Calculated properties

compound & space group & system & theory & remark & result \\
\hline
an O vacancy with added H near the interface of Al2O3 on GaN(0001) & - & 2.7 Å into the amorphous Al2O3 from interface 1, the Ga face, (0001), of GaN against Al2O3 & TASK & one site in one model; the passivant doesn't stay bonded at the defect; includes a wider rearrangement of the stack; its depth differs with its charge; the same calculation in HSE06 missed its lab check & thermodynamic charge-state transition energy (+3/+1) from the valence band top of GaN 1.71 eV \\
zinc-blende ZnS & No. 216 & H in an interstitial position adjacent to Na at the Zn position, charge 0, atom: Na with 6 S at 2.53 to 3.13 Å and 3 Zn at 2.84 Å, part of the defect & PBEsol ΔSCF on r²SCAN geometries & such values missed their lab check, which had only other elements & ΔE_B(Na 1s) relative to Na_Zn (q = -1) 0.98 eV \\
CuAl2 & No. 140 & titanium atoms randomly occupying aluminum lattice sites, 11.9 per 100 lattice sites, or 18% of the Al sites & DFT (PBEsol) & - & atomic RMSD from ideal lattice sites 0.15 Å; peak principal strain w.r.t. the perfect crystal of equal volume, any cell, error up to 2 percentage points 1.2 % \\
bare molybdenum (110) substrate & - & band of the rock of CH3 bonded to N (mixed with the antisymmetric N-C stretch of CH3 bonded to N; the 4th highest in wavenumber of 4 such; one mode per cell) at the reacting site before the step NMe2* → MeN=CH2* + H* (earlier: NMe2 is adsorbed alone), 1.1 nm² cell & rev-vdW-DF2 & not checked against measurements & surface-normal component of the infrared intensity per cell 0.0 km/mol \\
OH/H-terminated Si(100)-(2×1) (one of each per dimer, all OH on the same side of the dimer row) & - & reaction O-H* + O-SiH3* → (O)2SiH2* + H2 (later ligand exchange; following O-H* + SiH3(NiPr2) → O-SiH3* + HNiPr2; the grafted Si is bonded to one O of the surface), 1.18 nm² cell & HSE06-D3(BJ)//r²SCAN+rVV10 & r2SCAN+rVV10 missed its lab check on barriers; may be largely strain & E_a 1.67 eV; reverse barrier height measured from the adsorbed product state 2.21 eV \\
Ta4N5 & No. 87 & Na at the Ta position, rich limits set by the pure elements or spontaneous vacancies, ignoring other compounds & r2SCAN meta-GGA & not checked against measurements & solution energy of Na under Ta-rich conditions, relative to bulk Na 1.46 eV; solution energy of Na under N-rich conditions, relative to bulk Na -0.50 eV \\
gas-phase dissociative ionization e⁻ + WO2H(OiPr) → WO2H⁺ + OiPr + 2 e⁻ & - & - & CCSD(T)//ωB97X-D3(BJ) & not checked against measurements; some of this molecule's thresholds have a large triples correction & 0 K thermochemical threshold energy 14.06 eV \\
freestanding ZrO2 membrane with (111) faces and 6 cation layers, derived from the polar oIII polymorph (Pca2_1) & - & polar axis c, with 1 × (OH⁻ added on the positive face and H⁺ added on the negative face), doped with 1 Ti for Zr per 46 Å² cell, dopants in the outermost cation layer at the polarization's negative face & r²SCAN+rVV10 & not checked against measurements & average change in bond vectors upon doping, cation layer 1 counted from the polarization-positive face 0.00 Å; average change in bond vectors upon doping, cation layer 2 counted from the polarization-positive face 0.00 Å; average change in bond vectors upon doping, cation layer 3 counted from the polarization-positive face 0.00 Å; average change in bond vectors upon doping, cation layer 4 counted from the polarization-positive face 0.01 Å; average change in bond vectors upon doping, cation layer 5 counted from the polarization-positive face 0.02 Å; average change in bond vectors upon doping, cation layer 6 counted from the polarization-positive face 0.11 Å \\
perovskite-phase SrHfO3 with In occupying 1 of the Hf sites and F occupying 1 of the O sites in 8 formula units & - & lowest arrangement found, stress-free, space group P1, pseudocubic axes a ≤ b ≤ c & DFT (PBEsol) & the same calculation in PBEsol on the r2SCAN+rVV10 structure missed its lab check & optical dielectric constant along the a axis 4.35; clamped-ion permittivity along the b axis 4.35; ε^∞_cc 4.26 \\
bulk solid phase of HfF4 & C2/c & etch reaction HfF4(s) + 4 CH3COOH(g) → Hf(CH3COO)4(g) + 4 HF(g) & ωB97M-V//r²SCAN+rVV10 & only r2SCAN+rVV10 has a lab check's verdict & overall reaction energy per removed atom 2.90 eV \\
m-HfO2(001) on a-SiO2 & - & O atom (bonded to 4 Hf at 2.08 to 2.20 Å; 2.7 Å from the defect's centre; 5.2 Å into the monoclinic HfO2 from the interface) at an O vacancy (charge -2; 5.9 Å into the monoclinic HfO2 from the interface) in a stack & HSE06 ΔSCF & atoms' shifts narrowly missed their lab check; one small model of the interface & O 1s core-level shift relative to the mean binding energy inside the defect-free monoclinic HfO2 -0.32 eV \\
ligand redistribution GeCl3CH2CH3(g) + Zn(C2H5)2(g) → GeCl2(CH2CH3)2(g) + Zn(C2H5)Cl(g) & - & - & PW6B95-D3(BJ)//ωB97X-D3(BJ) & not checked against measurements & enthalpy change of the reaction at 298 K -101.2 kJ mol⁻¹ \\
adsorbate-free β-phase Ga2O3(010) & - & ordered monolayer of the phosphonic acid C6H7O3P (R-PO(OH)2 → RPO3H* + H*, R = phenyl, H* on a surface anion), 1.46 molecules per nm², 1 per cell & r²SCAN+rVV10 on rev-vdW-DF2 geometries & not checked against measurements; the uncoated surface has a lower, rebuilt form; protons moved, so the layer isn't quite the equation's product & reaction energy per molecule relative to the uncoated surface and gas-phase molecules (negative = favorable) -4.97 eV \\
NbAs & No. 109 & unsupported (112) film with a thickness of 1.13 nm, made, 10 atomic layers, unlike faces with the top one Nb-terminated, with 3.2 N atoms/nm² adsorbed in an ordered layer on the top face, 300 K, current along [1-10] & PBEsol on rescaled r²SCAN geometries & not checked against measurements; functionals differ widely on its moments & width-normalized ballistic conductance 1.80 G₀/nm; ballistic conductance per unit cross-sectional area 0.124 ×10¹⁵ S/m²; area-normalized ballistic conductance relative to bulk 2.02; σ/σ_bulk (same constant τ) 0.532; ballistic conductance relative to the clean film along the same crystal direction 0.506 \\
chlorine-modified α-quartz SiO2(0001), obtained from the bare siloxane-terminated surface by replacing 3.5 O/nm² with 2 Cl apiece & - & 1.44 nm² cell & r²SCAN+rVV10 & a rebuilt layer, which a real surface needn't reach & back-bond scission count per cell 13 \\
reaction Ni(iPr-amd)2* → Ni(iPr-amd)* + iPr-amd* on Al/Ni-terminated NiAl(110) precovered with 7.3 CH3 per nm² & - & 1.64 nm² cell, iPr-amd: N,N'-diisopropylacetamidinate & harmonic transition-state theory on r²SCAN+rVV10//rev-vdW-DF2 & the same calculation in rev-vdW-DF2 missed its lab check on clean surfaces' barriers; the barrier may be too high, as the path starts above the reactants' lowest state; only an estimate, as no saddle converged; may be too fast, as any rise to the separated fragments isn't counted & 200 °C forward rate constant, log10(k/s⁻¹) -14.2; 300 °C forward rate constant, log10(k/s⁻¹) -9.7; 400 °C forward rate constant, log10(k/s⁻¹) -6.5; log10 of the unblocked reaction probability per gas-surface encounter at 300 °C (no blocking by the layer) -18.6 \\
HfZrO4 & Pc & La on Zr's site next to Ti on Hf's site, polar orthorhombic phase, Hf and Zr in alternate (001) planes, charge 0, spin 1/2, about C1 symmetry, nucleus: O with 1 Ti at 1.92 Å, 1 O at 2.13 Å, 1 Zr at 2.13 Å and 1 La at 2.39 Å, 2.13 Å from the atom with the most spin & HSE06 hybrid DFT & a lower, rearranged state exists & principal component of A(¹⁷O) with the smallest absolute value 9.20 MHz; ¹⁷O HFC principal value A_ii (second largest in magnitude) 9.73 MHz; largest-magnitude principal value of the ¹⁷O hyperfine tensor -189 MHz; core-polarization contribution to the ¹⁷O isotropic hyperfine coupling constant 57.5 MHz \\
GaN(10-10), with one NH2 on each top Ga and one H on each top N, after replacing 6.1 NH2 per nm² by Cl & - & removal of one surface atom as GaCl3(g), 0.99 nm² cell & RPBE//r²SCAN+rVV10 & not checked against measurements; an upper bound & ΔE_removal at the most favorable site found, with any ligands drawn from the surface 3.79 eV \\
a 3-atom Fe cluster on Cu(111) & - & unreacted with the surface & r²SCAN+rVV10 & this method missed its lab check & ΔE(upright or heaped − flat-lying) 1.45 eV \\
the aqueous cleavage of the Sc-N bond of Sc(OH)F(H2O)-NHSc(OH)2(H2O) (a cluster model of ScN) by H3PO4 & - & 3 further explicit waters, etchant at 1 mol/L, a path on which the metal first binds the new group & ωB97M-V/SMD//B3LYP-D4 & this method missed its lab check; includes the metal's uptake of water; the metal may hold too few waters; forms with a further bridge, which can be much lower, were left out & ΔG of the reactant complex vs. separated reactants (25 °C) -121.9 kJ mol⁻¹; Gibbs free energy of the first transition state (Sc-O bond formation) relative to the separated reactants at 25 °C -107.4 kJ mol⁻¹; ΔG(INT) relative to isolated reactants (bond unbroken, new metal-bound group other than H₂O, T = 25 °C) -161.5 kJ mol⁻¹; Gibbs energy of the Sc–N cleavage/H-transfer transition state TS2 at 25 °C relative to the reactants at infinite separation -109.4 kJ mol⁻¹; Gibbs free energy of the product complex relative to the separated reactants at 25 °C -223.7 kJ mol⁻¹ \\
wurtzite AlN & No. 186 & H in an interstitial position adjacent to Ti at the Al position, charge -1, Cs symmetry, atom: the defect's H, with 1 Ti and 2 Al as neighbours & r2SCAN meta-GGA & - & largest principal self-force constant with all other atoms frozen 12.6 eV/Å²; on-site force constant along the intermediate principal axis (all other atoms fixed) 8.76 eV/Å²; self-force constant along the softest principal axis with the rest of the lattice frozen 5.44 eV/Å²; ΔZPE (H − D, harmonic approximation) 83 meV \\
amorphous oxide of Ga and Zn in the atomic ratio 1:5 & - & O atom (bonded to 4 Zn at 1.98 to 2.05 Å), defect-free, quenched sample 3 & HSE06 on r²SCAN geometries & such values missed their lab check; a learned potential made the glass & ¹⁷O NMR quadrupolar coupling parameter C_Q -1.76 MHz \\
gas-phase silylation reaction Ta(CH3O)5 + SiH4 → Ta(CH3O)4(SiH3) + CH3OH & - & - & transition-state theory with Eckart tunneling on PW6B95-D3(BJ)//ωB97X-D3(BJ) & not checked against measurements & log10 k at 100 °C (high-pressure limit, k in cm³ molecule⁻¹ s⁻¹) -31.5; log10 k at 200 °C (high-pressure limit, k in cm³ molecule⁻¹ s⁻¹) -27.7; log10 k at 300 °C (high-pressure limit, k in cm³ molecule⁻¹ s⁻¹) -25.2; log10 k at 400 °C (high-pressure limit, k in cm³ molecule⁻¹ s⁻¹) -23.4 \\
amorphous oxide of In and Ga in the atomic ratio 1:1 & - & 13 O atoms (those within 4 Å of the defect) at an O vacancy holding one H (charge -1; as H on metal; the missing O was bonded to 2 In and 2 Ga; nearest metals Ga at 2.3 Å, In at 2.3 Å, Ga at 2.5 Å, In at 2.7 Å and Ga at 2.8 Å) & r2SCAN meta-GGA & not checked against measurements; a learned potential made the glass; it may ionize in a larger cell; metals trap two of the electrons, and in HSE06 such forms are almost never as stable as charge +1; without the cell's charged background, about 0.2 eV higher per unit of positive charge & site-averaged initial-state O 1s CLBE shift relative to the same sites without the defect -0.14 eV \\
reaction SiH3CH3* → CH3* + SiH3* on Si-terminated tetragonal MoSi2(112) precovered with 3.6 (Cp) per nm² & - & 1.65 nm² cell & RPBE//rev-vdW-DF2 & the barrier may be too high, as the path starts above the reactants' lowest state; the layer rearranges into a higher form than its reference, and a lower one may exist; the search may have missed a lower arrangement of the layer & E_TS − E(gas-phase reactant) 3.35 eV \\
gas-phase ion-pair formation e⁻ + NbF4(OiPr) → NbF4⁻ + OiPr⁺ (rearranged) + e⁻ & - & - & B2GP-PLYP-D3(BJ)//ωB97X-D3(BJ) & not checked against measurements & 0 K thermochemical threshold energy 8.22 eV \\
non-crystalline In–Ga–Zn oxide with [In]:[Ga]:[Zn] = 1:3:2 & - & O atom (bonded to 2 Ga and 1 Zn; 2.76 Å from the defect) at interstitial H (charge -1; as H on metal; nearest metals In at 1.9 Å, Ga at 1.9 Å, Zn at 2.0 Å, Ga at 3.1 Å and Ga at 3.3 Å) & HSE06 on r²SCAN geometries & such values missed their lab check; a learned potential made the glass; usually not the lowest form at this charge & ¹⁷O NMR quadrupolar coupling parameter C_Q 5.18 MHz \\
low-density a-InGaZnO4 model with ρ = 4.75 g·cm⁻³ & - & O atom (neighbours Ga at 1.90 Å (which has 5 O), Zn at 1.92 Å (4 O), In at 2.12 Å (5 O)), defect-free, quenched sample 5, 1 eV broadening, energy scale calibrated to ZnO's measured peak & r²SCAN with a full core hole & such values missed their lab check; a learned potential made the glass & onset energy of the oxygen K-edge NEXAFS spectrum at the 0.25 Mb level 531.79 eV; spectral centroid E_c of the oxygen K-edge absorption in the range 528 to 548 eV 538.53 eV; location of the 1st of 3 maxima in the O K-edge absorption cross-section 533.7 eV; O K-edge XAS peak position (peak 2 of 3) 536.9 eV; O K-edge absorption peak energy (3rd of 3 peaks) 543.8 eV \\
amorphous Al2O3/amorphous InGaZn4O7 heterostructure & - & Zn atom (bonded to 3 O at 1.97 to 2.07 Å and 1 N at 2.00 Å; bonded to the added N; 3.1 Å into the amorphous InGaZn4O7 from the interface) at an O vacancy with added N (charge +4; spin moment 1 μB; 1.7 Å into the amorphous InGaZn4O7 from the interface) in a stack & PBEsol ΔSCF on HSE06 geometries & atoms' shifts narrowly missed their lab check; one small model of the interface; includes a wider rearrangement of the stack; atoms move off their sites & initial-state contribution to the Zn 2p core-level shift relative to the same atom without the defect 0.94 eV; final-state contribution to the Zn 2p core-level shift relative to the same atom without the defect -0.22 eV \\
transfer of the cyclo-CH2CHCHCHCHCH ligand from the Ru adatom of Ru(cyclo-CH2CHCHCHCHCH)* to the Ru(10-15) surface & - & - & harmonic transition-state theory on RPBE//rev-vdW-DF2 & an adsorbate's ring lies on the surface, and has nearly left its metal; DFT didn't follow the whole path & 200 °C forward rate constant, log10(k/s⁻¹) -2.4; 300 °C forward rate constant, log10(k/s⁻¹) 0.2; 400 °C forward rate constant, log10(k/s⁻¹) 2.1 \\
bare θ-TaN(0001), ending in Ta & - & Cl atom (bonded to 3 Ta of the surface; one of 2 alike) of reacted HfCl4 (split into Cl2Hf (on Ta) and 2 × Cl (on Ta)), coverage 1.12 per nm² & r²SCAN ΔSCF on r²SCAN+rVV10 geometries & its lab check passed, but had no case like this; the surface is metastable, as it has a lower form; other products may be lower & Cl 2p3/2 core-level binding energy relative to E_F (calibrated against one experimental peak) 200.24 eV \\
freestanding HfO2 membrane with (111) faces and 2 cation layers, derived from the polar oIII polymorph (Pca2_1) & - & polar axis c, with 4 × (O replaced by 2 F) on each face per 45 Å² cell & r²SCAN+rVV10 & not checked against measurements; it may have no barrier to the lower form; only metastable & mean bond distance of F with cation coordination number 1 at the P⁺ face 1.90 Å; Bader charge of F bound to 1 cation(s) on the +P face, averaged -0.65 e; ⟨M–F⟩ bond length of 2-coordinated F at the positive polar (P⁺) termination 2.12 Å; average q_Bader of F bound to 2 cations (P+ face) -0.73 e; ⟨M–F⟩ bond length of 3-coordinated F at the positive polar (P⁺) termination 2.19 Å; average q_Bader of F bound to 3 cations (P+ face) -0.75 e \\